Computed values

| compound | symmetry | case | theory | remark | result |
|---|---|---|---|---|---|
| trigonal Pb₃SiC₂ | P3m1 | sheet, layer number N = 1 | rev-vdW-DF2 | doubtful | density of electronic states g(E) within roughly 0.2 eV on either side of the Fermi level 0.274 states/eV per atom |
| trigonal NbWS₂Se₂ | P3m1 | neutral Se on the W site (Se_W), 24 atoms per supercell, pure elements as reference | PBE+D3(BJ) | - | E_form 4.80 eV |
| tetragonal TiMoN | I4₁md | - | r²SCAN | - | density of electronic states g(E) within roughly 0.2 eV on either side of the Fermi level 0.770 states/eV per atom |
| monoclinic HfZrO₄ | P2₁/c | - | r²SCAN | doubtful: it includes the strain energy of another functional's geometry | formation energy from the elements -3.81 eV/atom |